Relaxed structures from a DFT study of the reaction SiCl3* → SiCl2* + Cl* (further dissociation; following Si2Cl6 → SiCl3* + SiCl3*; the grafted Si is bonded to one O of the surface; SiCl3 = trichlorosilyl) on bare wurtzite ZnO(10-10)

They can include metastable forms and reference structures, such as a clean host or a free molecule. Learned potentials proposed many of the starting structures, and made any amorphous part.

A slab (Cl6O64Si2Zn64), relaxed in r2SCAN+rVV10 with the first 64 atoms held:
136
Lattice="12.9027 0 0 0 10.3924 0 0 0 27.5" pbc="T T F"
O 1.611 1.972 6
O 4.837 1.972 6
O 8.062 1.972 6
O 11.288 1.972 6
O 1.611 7.168 6
O 4.837 7.168 6
O 8.062 7.168 6
O 11.288 7.168 6
Zn 1.607 0.163 6.344
Zn 4.833 0.163 6.344
Zn 8.059 0.163 6.344
Zn 11.284 0.163 6.344
Zn 1.607 5.359 6.344
Zn 4.833 5.359 6.344
Zn 8.059 5.359 6.344
Zn 11.284 5.359 6.344
Zn 3.224 2.578 6.815
Zn 6.45 2.578 6.815
Zn 9.675 2.578 6.815
Zn 12.901 2.578 6.815
Zn 3.224 7.774 6.815
Zn 6.45 7.774 6.815
Zn 9.675 7.774 6.815
Zn 12.901 7.774 6.815
O 3.22 4.541 6.964
O 6.446 4.541 6.964
O 9.671 4.541 6.964
O 12.897 4.541 6.964
O 3.22 9.737 6.964
O 6.446 9.737 6.964
O 9.671 9.737 6.964
O 12.897 9.737 6.964
O 0.003 1.941 8.765
O 3.228 1.941 8.765
O 6.454 1.941 8.765
O 9.68 1.941 8.765
O 0.003 7.137 8.765
O 3.228 7.137 8.765
O 6.454 7.137 8.765
O 9.68 7.137 8.765
Zn -0.001 5.179 8.878
Zn 3.225 5.179 8.878
Zn 6.45 5.179 8.878
Zn 9.676 5.179 8.878
Zn -0.001 10.376 8.878
Zn 3.225 10.376 8.878
Zn 6.45 10.376 8.878
Zn 9.676 10.376 8.878
Zn 1.616 2.556 9.675
Zn 4.841 2.556 9.675
Zn 8.067 2.556 9.675
Zn 11.293 2.556 9.675
Zn 1.616 7.752 9.675
Zn 4.841 7.752 9.675
Zn 8.067 7.752 9.675
Zn 11.293 7.752 9.675
O 1.612 4.53 9.758
O 4.838 4.53 9.758
O 8.064 4.53 9.758
O 11.289 4.53 9.758
O 1.612 9.726 9.758
O 4.838 9.726 9.758
O 8.064 9.726 9.758
O 11.289 9.726 9.758
O 8.065 1.907 11.548
O 11.33 1.936 11.538
O 1.603 1.944 11.589
O 4.86 1.944 11.603
Zn 1.646 5.205 11.61
Zn 4.855 5.154 11.639
Zn 8.031 5.175 11.624
Zn 11.287 5.205 11.603
O 4.858 7.141 11.576
O 1.583 7.187 11.602
O 8.077 7.151 11.563
O 11.287 7.169 11.555
Zn 8.044 10.333 11.637
Zn 1.617 10.369 11.621
Zn 4.856 10.362 11.643
Zn 11.239 10.381 11.578
Zn 9.69 2.589 12.41
O 9.678 4.535 12.433
Zn 3.241 7.771 12.449
Zn 6.512 2.548 12.548
Zn 3.227 2.592 12.477
Zn 12.889 2.645 12.473
O 6.446 4.511 12.533
O 0.016 4.589 12.469
O 3.226 4.552 12.537
Zn 6.488 7.762 12.51
Zn 9.687 7.754 12.533
Zn 12.841 7.754 12.548
O 12.865 9.745 12.532
O 3.211 9.74 12.562
O 6.446 9.731 12.587
O 9.697 9.731 12.563
Zn 12.582 0.212 14.172
O 9.804 1.913 14.221
Zn 9.592 5.104 14.331
O 9.715 7.097 14.349
Zn 3.323 -0.001 14.436
Zn 9.432 0.07 14.37
O 3.215 1.943 14.408
O 12.806 2.11 14.414
Zn 0.066 5.082 14.377
O 3.26 7.126 14.376
O 6.496 7.101 14.396
O 12.827 7.129 14.436
O 6.575 1.888 14.468
Zn 3.262 5.118 14.487
Zn 6.462 5.118 14.491
Zn 6.483 10.308 14.566
Zn 4.92 2.681 14.998
Zn 1.601 7.698 15.019
Zn 4.901 7.903 15.016
Zn 1.6 2.701 15.196
O 8.067 4.45 15.188
O 11.287 4.749 15.226
O 4.849 4.503 15.304
O 1.632 4.568 15.305
Zn 8.142 7.748 15.277
O 8.104 9.637 15.329
O 1.642 9.679 15.287
Zn 8.238 2.592 15.363
Zn 11.164 2.822 15.396
O 4.833 9.723 15.352
Zn 11.247 6.928 15.612
O 12.043 10.004 15.923
Si 0.607 9.94 16.52
Cl 9.748 2.236 17.147
Cl 1.207 1.343 17.417
Cl 8.271 6.883 17.514
Si 10.406 7.247 17.766
Cl 0.96 8.392 17.828
Cl 10.406 9.072 18.702
Cl 10.93 5.845 19.169

A slab (Cl6O64Si2Zn64), relaxed in r2SCAN+rVV10 with the first 64 atoms held:
136
Lattice="12.9027 0 0 0 10.3924 0 0 0 27.5" pbc="T T F"
O 1.611 1.972 6
O 4.837 1.972 6
O 8.062 1.972 6
O 11.288 1.972 6
O 1.611 7.168 6
O 4.837 7.168 6
O 8.062 7.168 6
O 11.288 7.168 6
Zn 1.607 0.163 6.344
Zn 4.833 0.163 6.344
Zn 8.059 0.163 6.344
Zn 11.284 0.163 6.344
Zn 1.607 5.359 6.344
Zn 4.833 5.359 6.344
Zn 8.059 5.359 6.344
Zn 11.284 5.359 6.344
Zn 3.224 2.578 6.815
Zn 6.45 2.578 6.815
Zn 9.675 2.578 6.815
Zn 12.901 2.578 6.815
Zn 3.224 7.774 6.815
Zn 6.45 7.774 6.815
Zn 9.675 7.774 6.815
Zn 12.901 7.774 6.815
O 3.22 4.541 6.964
O 6.446 4.541 6.964
O 9.671 4.541 6.964
O 12.897 4.541 6.964
O 3.22 9.737 6.964
O 6.446 9.737 6.964
O 9.671 9.737 6.964
O 12.897 9.737 6.964
O 0.003 1.941 8.765
O 3.228 1.941 8.765
O 6.454 1.941 8.765
O 9.68 1.941 8.765
O 0.003 7.137 8.765
O 3.228 7.137 8.765
O 6.454 7.137 8.765
O 9.68 7.137 8.765
Zn -0.001 5.179 8.878
Zn 3.225 5.179 8.878
Zn 6.45 5.179 8.878
Zn 9.676 5.179 8.878
Zn -0.001 10.376 8.878
Zn 3.225 10.376 8.878
Zn 6.45 10.376 8.878
Zn 9.676 10.376 8.878
Zn 1.616 2.556 9.675
Zn 4.841 2.556 9.675
Zn 8.067 2.556 9.675
Zn 11.293 2.556 9.675
Zn 1.616 7.752 9.675
Zn 4.841 7.752 9.675
Zn 8.067 7.752 9.675
Zn 11.293 7.752 9.675
O 1.612 4.53 9.758
O 4.838 4.53 9.758
O 8.064 4.53 9.758
O 11.289 4.53 9.758
O 1.612 9.726 9.758
O 4.838 9.726 9.758
O 8.064 9.726 9.758
O 11.289 9.726 9.758
O 1.611 1.937 11.555
O 4.826 1.929 11.576
O 8.065 1.903 11.565
O 11.303 1.936 11.558
Zn 1.69 5.232 11.596
Zn 4.844 5.165 11.647
Zn 8.025 5.201 11.618
Zn 11.249 5.229 11.601
O 4.858 7.14 11.559
O 1.571 7.187 11.574
O 8.069 7.175 11.606
O 11.283 7.189 11.596
Zn 1.651 10.365 11.582
Zn 11.238 10.358 11.579
Zn 4.859 10.342 11.659
Zn 8.077 10.311 11.676
Zn 0.013 2.725 12.327
O 0.018 4.655 12.433
Zn 3.232 7.805 12.427
O 12.899 9.676 12.404
Zn 9.674 2.539 12.453
Zn 3.212 2.566 12.49
Zn 6.453 2.575 12.456
O 3.228 4.519 12.539
O 9.659 4.501 12.452
O 6.452 4.539 12.558
Zn 6.433 7.742 12.587
Zn 12.881 7.705 12.626
Zn 9.684 7.809 12.565
O 6.459 9.711 12.561
O 3.197 9.778 12.579
O 9.734 9.789 12.656
Zn 12.838 0.238 13.975
O 12.893 2.125 14.231
O 3.176 7.164 14.234
Zn 0.151 5.208 14.318
Zn 9.536 5.193 14.3
O 3.14 1.888 14.41
O 6.446 1.855 14.35
O 9.756 1.933 14.405
O 9.694 7.165 14.414
Zn 3.266 5.213 14.476
Zn 6.425 5.196 14.532
O 6.386 7.17 14.504
Zn 3.238 10.324 14.494
Zn 6.475 10.251 14.532
O 12.885 7.214 14.581
Zn 9.766 10.342 14.601
Zn 4.824 2.665 14.961
Zn 8.055 2.664 14.967
Zn 11.286 2.919 14.979
O 11.309 4.778 15.062
Zn 1.601 2.763 15.175
O 8.058 4.489 15.231
O 4.827 4.479 15.274
O 1.637 4.61 15.301
Zn 4.705 7.822 15.347
Zn 8.069 7.844 15.284
O 4.813 9.72 15.292
O 8.146 9.734 15.321
Zn 1.691 7.644 15.407
O 1.331 9.789 15.392
O 11.652 10.192 15.567
Zn 11.251 6.857 15.651
Si 0.111 10.124 16.429
Cl 3.168 7.434 17.155
Cl 0.565 1.619 17.266
Cl 8.132 6.935 17.533
Si 10.203 6.32 17.719
Cl 10.058 4.263 17.992
Cl 0.033 8.868 18
Cl 10.648 7.018 19.599

A slab (Cl6O64Si2Zn64), relaxed in r2SCAN+rVV10 with the first 64 atoms held:
136
Lattice="12.9027 0 0 0 10.3924 0 0 0 27.5" pbc="T T F"
O 1.611 1.972 6
O 4.837 1.972 6
O 8.062 1.972 6
O 11.288 1.972 6
O 1.611 7.168 6
O 4.837 7.168 6
O 8.062 7.168 6
O 11.288 7.168 6
Zn 1.607 0.163 6.344
Zn 4.833 0.163 6.344
Zn 8.059 0.163 6.344
Zn 11.284 0.163 6.344
Zn 1.607 5.359 6.344
Zn 4.833 5.359 6.344
Zn 8.059 5.359 6.344
Zn 11.284 5.359 6.344
Zn 3.224 2.578 6.815
Zn 6.45 2.578 6.815
Zn 9.675 2.578 6.815
Zn 12.901 2.578 6.815
Zn 3.224 7.774 6.815
Zn 6.45 7.774 6.815
Zn 9.675 7.774 6.815
Zn 12.901 7.774 6.815
O 3.22 4.541 6.964
O 6.446 4.541 6.964
O 9.671 4.541 6.964
O 12.897 4.541 6.964
O 3.22 9.737 6.964
O 6.446 9.737 6.964
O 9.671 9.737 6.964
O 12.897 9.737 6.964
O 0.003 1.941 8.765
O 3.228 1.941 8.765
O 6.454 1.941 8.765
O 9.68 1.941 8.765
O 0.003 7.137 8.765
O 3.228 7.137 8.765
O 6.454 7.137 8.765
O 9.68 7.137 8.765
Zn -0.001 5.179 8.878
Zn 3.225 5.179 8.878
Zn 6.45 5.179 8.878
Zn 9.676 5.179 8.878
Zn -0.001 10.376 8.878
Zn 3.225 10.376 8.878
Zn 6.45 10.376 8.878
Zn 9.676 10.376 8.878
Zn 1.616 2.556 9.675
Zn 4.841 2.556 9.675
Zn 8.067 2.556 9.675
Zn 11.293 2.556 9.675
Zn 1.616 7.752 9.675
Zn 4.841 7.752 9.675
Zn 8.067 7.752 9.675
Zn 11.293 7.752 9.675
O 1.612 4.53 9.758
O 4.838 4.53 9.758
O 8.064 4.53 9.758
O 11.289 4.53 9.758
O 1.612 9.726 9.758
O 4.838 9.726 9.758
O 8.064 9.726 9.758
O 11.289 9.726 9.758
O 1.629 1.901 11.536
O 11.273 1.924 11.542
O 4.838 1.923 11.587
O 8.103 1.951 11.598
Zn 1.64 5.195 11.607
Zn 4.878 5.199 11.608
Zn 8.043 5.176 11.632
Zn 11.243 5.2 11.597
O 1.602 7.169 11.586
O 4.837 7.176 11.587
O 8.075 7.154 11.569
O 11.283 7.165 11.556
Zn 1.619 10.334 11.632
Zn 8.046 10.369 11.618
Zn 11.305 10.364 11.609
Zn 4.828 10.337 11.66
Zn 0.005 2.568 12.399
O 3.257 4.499 12.432
O 12.895 4.521 12.371
Zn 3.199 2.536 12.493
Zn 6.461 2.585 12.461
Zn 9.735 2.608 12.517
O 9.657 4.555 12.517
Zn 12.874 7.74 12.544
Zn 3.205 7.799 12.504
Zn 6.48 7.775 12.508
Zn 9.689 7.772 12.518
O 9.701 9.761 12.543
O 6.445 4.548 12.562
O 6.458 9.746 12.567
O 12.895 9.716 12.577
O 3.2 9.773 12.644
O 0.009 1.93 14.234
Zn 12.746 5.066 14.236
Zn 9.429 0.045 14.32
Zn 3.41 5.053 14.305
Zn 0.008 0.016 14.366
O 6.507 1.915 14.378
Zn 9.626 5.253 14.426
O 3.276 7.081 14.356
O 12.801 7.091 14.378
O 6.474 7.166 14.413
O 9.717 7.245 14.385
O 9.804 1.917 14.461
O 3.126 2.016 14.462
Zn 6.46 5.194 14.523
Zn 6.457 10.328 14.527
Zn 3.227 0.033 14.557
Zn 4.862 2.665 15.003
Zn 8.14 2.747 14.998
O 1.62 4.762 15.028
Zn 4.833 7.951 15.017
O 11.218 4.568 15.165
Zn 1.599 6.773 15.234
Zn 11.424 2.707 15.339
Zn 1.498 2.818 15.28
O 4.878 4.49 15.329
O 8.076 4.557 15.283
Zn 8.1 7.842 15.299
O 4.823 9.774 15.345
O 8.081 9.738 15.354
Zn 11.3 7.455 15.603
O 1.629 9.964 15.604
O 12.088 9.419 15.977
Si 0.611 9.466 16.739
Cl 0.086 2.676 17.101
Cl 1.242 7.493 17.375
Cl 8.211 7.068 17.538
Si 10.386 6.83 17.703
Cl 10.514 4.929 18.462
Cl 0.721 10.309 18.566
Cl 10.812 8.091 19.276

A slab (Cl6O64Si2Zn64), relaxed in r2SCAN+rVV10 with the first 64 atoms held:
136
Lattice="12.9027 0 0 0 10.3924 0 0 0 27.5" pbc="T T F"
O 1.611 1.972 6
O 4.837 1.972 6
O 8.062 1.972 6
O 11.288 1.972 6
O 1.611 7.168 6
O 4.837 7.168 6
O 8.062 7.168 6
O 11.288 7.168 6
Zn 1.607 0.163 6.344
Zn 4.833 0.163 6.344
Zn 8.059 0.163 6.344
Zn 11.284 0.163 6.344
Zn 1.607 5.359 6.344
Zn 4.833 5.359 6.344
Zn 8.059 5.359 6.344
Zn 11.284 5.359 6.344
Zn 3.224 2.578 6.815
Zn 6.45 2.578 6.815
Zn 9.676 2.578 6.815
Zn 12.901 2.578 6.815
Zn 3.224 7.774 6.815
Zn 6.45 7.774 6.815
Zn 9.676 7.774 6.815
Zn 12.901 7.774 6.815
O 3.22 4.541 6.964
O 6.446 4.541 6.964
O 9.672 4.541 6.964
O 12.897 4.541 6.964
O 3.22 9.737 6.964
O 6.446 9.737 6.964
O 9.672 9.737 6.964
O 12.897 9.737 6.964
O 0.003 1.941 8.765
O 3.228 1.941 8.765
O 6.454 1.941 8.765
O 9.68 1.941 8.765
O 0.003 7.137 8.765
O 3.228 7.137 8.765
O 6.454 7.137 8.765
O 9.68 7.137 8.765
Zn -0.001 5.179 8.878
Zn 3.225 5.179 8.878
Zn 6.45 5.179 8.878
Zn 9.676 5.179 8.878
Zn -0.001 10.376 8.878
Zn 3.225 10.376 8.878
Zn 6.45 10.376 8.878
Zn 9.676 10.376 8.878
Zn 1.616 2.556 9.675
Zn 4.841 2.556 9.675
Zn 8.067 2.556 9.675
Zn 11.293 2.556 9.675
Zn 1.616 7.752 9.675
Zn 4.841 7.752 9.675
Zn 8.067 7.752 9.675
Zn 11.293 7.752 9.675
O 1.612 4.53 9.758
O 4.838 4.53 9.758
O 8.064 4.53 9.758
O 11.289 4.53 9.758
O 1.612 9.726 9.758
O 4.838 9.726 9.758
O 8.064 9.726 9.758
O 11.289 9.726 9.758
O 8.07 1.923 11.549
O 11.308 1.935 11.539
O 1.595 1.943 11.591
O 4.875 1.931 11.593
Zn 1.631 5.204 11.61
Zn 4.872 5.187 11.616
Zn 8.042 5.164 11.642
Zn 11.274 5.206 11.598
O 8.061 7.14 11.562
O 1.602 7.176 11.592
O 4.828 7.167 11.594
O 11.309 7.166 11.556
Zn 8.044 10.347 11.629
Zn 1.628 10.365 11.609
Zn 11.239 10.375 11.592
Zn 4.855 10.344 11.652
Zn 3.243 2.558 12.441
Zn 9.686 2.629 12.428
Zn 6.514 2.559 12.543
Zn 12.862 2.603 12.477
O 0.007 4.548 12.456
O 3.237 4.525 12.482
O 6.436 4.523 12.545
O 9.686 4.575 12.496
Zn 9.686 7.732 12.505
Zn 3.206 7.804 12.511
Zn 6.478 7.76 12.518
O 9.685 9.707 12.533
O 12.878 9.744 12.5
Zn 12.882 7.759 12.553
O 6.453 9.73 12.584
O 3.207 9.777 12.597
Zn 12.827 0.157 14.196
O 9.775 1.865 14.196
Zn 9.406 0.026 14.333
Zn 3.406 5.113 14.348
Zn 12.725 5.092 14.325
O 3.192 2.021 14.412
Zn 9.666 5.164 14.45
O 3.251 7.12 14.398
O 6.465 7.106 14.412
O 12.819 7.108 14.4
O 9.736 7.161 14.359
Zn 3.261 0.028 14.493
O 6.576 1.892 14.457
O 12.852 2.069 14.461
Zn 6.487 5.12 14.51
Zn 6.478 10.311 14.556
Zn 4.935 2.667 15.009
Zn 1.591 2.923 15.001
Zn 4.867 7.941 15.022
O 8.091 4.452 15.196
O 1.617 4.815 15.186
O 4.868 4.49 15.336
O 11.255 4.521 15.295
Zn 1.587 6.888 15.309
Zn 8.117 7.736 15.286
O 8.085 9.622 15.328
O 4.815 9.765 15.343
Zn 8.246 2.591 15.353
Zn 11.13 2.649 15.424
O 1.566 9.981 15.354
Zn 11.276 7.546 15.547
O 11.988 9.548 15.781
Si 0.51 9.69 16.52
Cl 9.679 1.983 17.124
Cl 1.162 7.883 17.447
Cl 8.314 6.88 17.519
Si 10.482 7.064 17.706
Cl 0.541 0.694 17.99
Cl 10.992 5.349 18.706
Cl 10.683 8.608 19.061
